Calculated properties

Q: What does r2SCAN+U give for cubic AcCrO3 (Pm-3m)?
A: The largest local moment is 2.36 Bohr magnetons, the saturation magnetic polarisation J_s is 0.00 T and the energy by which FM order is favored over the best competing order is -113 meV per magnetic atom.

Task: estimate the r2SCAN+U result for tetragonal KMnCl2 (P4/mmm).
Answer: largest local moment 4.59 Bohr magnetons, saturation magnetic polarisation J_s 0.00 T and energy by which FM order is favored over the best competing order -67 meV per magnetic atom